At the DFT (r2SCAN) level, L12 LaSn3 (+0.75% uniaxial strain along [001]) (remark: doubtful) shows an electronic DOS in a window of about ±0.2 eV centered on the Fermi energy of 0.565 states/eV per atom.
According to PBE+D3(BJ), VSSe (space group P-6m2) (spins alternating (0001) planes) has an electronic DOS in a window of about ±0.2 eV centered on the Fermi energy of 0.523 states/eV per atom, a spin polarization near EF of 39.80 %, a maximum atom-resolved spin moment of 0.755 Bohr magnetons and an energy difference E − EFM (reference initialized as FM) of 3.57 meV per V atom.
According to DFT (r2SCAN), PtSn4 (space group Ccce) (+0.5% biaxial strain in the (001) plane) has an electronic DOS in a window of about ±0.2 eV centered on the Fermi energy of 0.298 states/eV per atom, a strain energy of 0.506 meV per atom and an average of the two in-plane principal stresses (tension taken as positive) of 0.627 GPa.
At the BLYP level, CuIn2SnO6 (space group P-6m2) shows an electronic DOS in a window of about ±0.2 eV centered on the Fermi energy of 0.519 states/eV per atom and a maximum atom-resolved spin moment of 0.000 Bohr magnetons.
According to DFT-PBE, CuY2SnS6 (space group P-6m2) has an electronic DOS in a window of about ±0.2 eV centered on the Fermi energy of 0.372 states/eV per atom.
According to PBE+rVV10L, hexagonal close-packed Os has an electronic DOS in a window of about ±0.2 eV centered on the Fermi energy of 0.611 states/eV per atom, an average electron speed at the Fermi level of 7.757 10⁵ m/s, an isotropically averaged Drude plasma energy of 8.383 eV, a bare in-plane plasma frequency ωp,ab of 7.895 eV, a Drude plasma energy ħω_p along the c axis of 9.282 eV and an orientationally averaged ρλ figure of merit of 5.592 10⁻¹⁶ Ω m².
According to DFT (r2SCAN), Mn2Co2N (space group Cmmm) (+1.5% uniaxial strain along [100]) has an electronic DOS in a window of about ±0.2 eV centered on the Fermi energy of 0.663 states/eV per atom, a spin polarization near EF of -27.63 % and a maximum atom-resolved spin moment of 3.014 Bohr magnetons.
According to DFT-PBE, In5NAs4 (space group R3m) (+2.25% shear strain between [0001] and [1-100]) has an electronic DOS in a window of about ±0.2 eV centered on the Fermi energy of 0.100 states/eV per atom, a strain energy of 0.900 meV per atom and a shear stress σs of 0.477 GPa.
At the AM05 level, layered LiMoO2 (space group R-3m) shows an electronic DOS in a window of about ±0.2 eV centered on the Fermi energy of 0.251 states/eV per atom and an average electron speed at the Fermi level of 6.709 10⁵ m/s.
At the DFT-PBEsol level, K2TiMoO6 (space group P4/mmm) (at 20 GPa) shows an electronic DOS in a window of about ±0.2 eV centered on the Fermi energy of 0.086 states/eV per atom.
According to LAK, SrAl2PbO6 (space group P4/mmm) (at 1.5 GPa) has an electronic DOS in a window of about ±0.2 eV centered on the Fermi energy of 0.490 states/eV per atom.
At the DFT-PBE level, PbSiGe6 (space group Amm2) (+0.8% uniaxial strain along [010]) (remark: doubtful: the k-mesh, or the interpolation on it, may be too coarse) shows an electronic DOS in a window of about ±0.2 eV centered on the Fermi energy of 0.090 states/eV per atom.
According to DFT (r2SCAN), MoNiSi2 (space group P4/mmm) has an electronic DOS in a window of about ±0.2 eV centered on the Fermi energy of 0.342 states/eV per atom and an average electron speed at the Fermi level of 5.482 10⁵ m/s.
According to DFT (LDA), TiHfSi2 (space group Pmmm) has an electronic DOS in a window of about ±0.2 eV centered on the Fermi energy of 0.484 states/eV per atom and an average electron speed at the Fermi level of 4.788 10⁵ m/s.
According to DFT (r2SCAN), a sheet of WMoReS6 (-1.2% uniaxial strain in its plane, at right angles to a shortest lattice vector) has an electronic DOS in a window of about ±0.2 eV centered on the Fermi energy of 0.482 states/eV per atom, a strain energy of 1.558 meV per atom and a uniaxial stress (tension positive) of -1.226 N/m.
At the DFT-PBEsol level, CuAuO2 (space group R-3m) shows an electronic DOS in a window of about ±0.2 eV centered on the Fermi energy of 0.477 states/eV per atom and an average electron speed at the Fermi level of 3.350 10⁵ m/s.
According to DFT (r2SCAN), a sheet of NiFePBr (+0.8% uniaxial strain in its plane, at right angles to a shortest lattice vector) has an electronic DOS in a window of about ±0.2 eV centered on the Fermi energy of 0.534 states/eV per atom, a strain energy of 0.524 meV per atom and a uniaxial stress (tension positive) of 0.542 N/m.
At the DFT (LDA) level, hcp Ag (space group P63/mmc) (-3% biaxial strain in the (0001) plane, other dimensions held) (remark: doubtful) shows an electronic DOS in a window of about ±0.2 eV centered on the Fermi energy of 0.282 states/eV per atom and a strain energy of 32.18 meV per atom.
According to DFT-PBE, MgAlCH (space group P4/mmm) (+1.5% uniaxial strain along [110]) has an electronic DOS in a window of about ±0.2 eV centered on the Fermi energy of 0.105 states/eV per atom.
At the r2SCAN+rVV10 level, HfPt2Se6 (space group P-3m1) shows an electronic DOS in a window of about ±0.2 eV centered on the Fermi energy of 0.104 states/eV per atom.
According to SCAN, HfNbC2 (space group P-6m2) has an electronic DOS in a window of about ±0.2 eV centered on the Fermi energy of 0.613 states/eV per atom and an average electron speed at the Fermi level of 3.201 10⁵ m/s.
At the DFT-PBE level, Mn3Ru3In2C2 (space group P4mm) (+3.6% shear strain between [001] and [110]) shows an electronic DOS in a window of about ±0.2 eV centered on the Fermi energy of 0.565 states/eV per atom, a spin polarization near EF of -23.59 % and a maximum atom-resolved spin moment of 2.986 Bohr magnetons.
According to rev-vdW-DF2, Zr2CSn MAX phase (space group P63/mmc) (+1.6% uniaxial strain along [11-20], other dimensions held) has an electronic DOS in a window of about ±0.2 eV centered on the Fermi energy of 0.395 states/eV per atom.
At the PW91 level, Ti2NbN3 (space group Immm) shows an electronic DOS in a window of about ±0.2 eV centered on the Fermi energy of 0.429 states/eV per atom.